First-principles data

According to DFT-PBEsol, AlZn₂Ti₃ (#123) has a bulk elastic modulus of 121 GPa.
At the PET-OMAD-S (machine-learned potential) level, CuAgPt₂ (#99) shows a bulk elastic modulus of 187 GPa.
According to DFT-PBEsol, CoFeBa₄O₆ (#12) has a bulk elastic modulus of 98 GPa.
According to DFT-PBEsol, ZnCoZrSc (#99) has a bulk elastic modulus of 111 GPa.
At the DFT-PBEsol level, Ir₁₀CrTa (#12) shows a bulk elastic modulus of 359 GPa.
According to PET-OMAD-S+D3(BJ) (machine-learned potential), Ba₂GeI₆ (#166) has a bulk elastic modulus of 16 GPa.
At the DFT-PBEsol level, GaCoMg (#107) shows a bulk elastic modulus of 89 GPa.
At the rVV10 level, MnTiTe₄ (#164) shows a bulk elastic modulus of 33 GPa.
At the rVV10 level, Nb₃TaS₈ (#160) shows a bulk elastic modulus of 52 GPa.
At the DFT-PBEsol level, La2InGe3Al4 (Amm2) shows a bulk elastic modulus of 71 GPa.
According to PET-OMAD-S (machine-learned potential), RbBaP (F-43m) has a bulk elastic modulus of 20 GPa.
According to DFT-PBEsol, AuCuLaMg (#160) has a bulk elastic modulus of 69 GPa.
At the DFT-PBEsol level, Al₂TiSi (#139) shows a bulk elastic modulus of 123 GPa.
According to PET-OMAD-S (machine-learned potential), Mo₂VTiN₂ (#44) has a bulk elastic modulus of 237 GPa.
At the DFT-PBEsol level, CaLi₄Sb₂ (#166) shows a bulk elastic modulus of 34 GPa.
At the PET-OMat-S (machine-learned potential) level, BiBaNa (#129) shows a bulk elastic modulus of 22 GPa.
According to DFT-PBEsol, Cs2AuCl (Cmcm) has a bulk elastic modulus of 13 GPa.
According to PET-OMAD-S+D3(BJ) (machine-learned potential), Al₄P₂AsSb (#25) has a bulk elastic modulus of 74 GPa.
At the PET-OMAD-S (machine-learned potential) level, Al₃CuMoNb (#160) shows a bulk elastic modulus of 157 GPa.
At the DFT-HSE06 level, AgNi₂Y₃ (#123) shows a bulk elastic modulus of 78 GPa.
At the PET-OMAD-S (machine-learned potential) level, Sr3Ga2SnSi (Imm2) shows a bulk elastic modulus of 39 GPa.
According to DFT-PBEsol, BaPdZn3 (I4mm) has a bulk elastic modulus of 59 GPa.
According to rigid-ion Morse (force field), Sn₂ScLiO₆ (#146) has a bulk elastic modulus of 162 GPa.
At the PET-OMat-S+D3(BJ) (machine-learned potential) level, ZnK₂SiTe₄ (#121) shows a bulk elastic modulus of 21 GPa.
At the MACE-MPA-0 (machine-learned potential) level, LiNaKSb (#160) shows a bulk elastic modulus of 15 GPa.
At the DFT-HSE06 level, V4AlMo3 (Fmmm) shows a bulk elastic modulus of 227 GPa.
At the DFT-PBEsol level, LiScTe2 (P-3m1) shows a bulk elastic modulus of 39 GPa.
According to HSE12, ZnTlAlSeTe3 (P1) has a bulk elastic modulus of 31 GPa.
At the PET-OMAD-S (machine-learned potential) level, Al₄CuIr₂ (#166) shows a bulk elastic modulus of 157 GPa.
According to PET-OMAD-S (machine-learned potential), Cd₃BeTe₄ (#121) has a bulk elastic modulus of 43 GPa.
According to MACE-MPA-0 (machine-learned potential), TlNi₂Pd (#123) has a bulk elastic modulus of 123 GPa.
At the DFT-PBEsol level, GaAsO₄ (#65) shows a bulk elastic modulus of 201 GPa.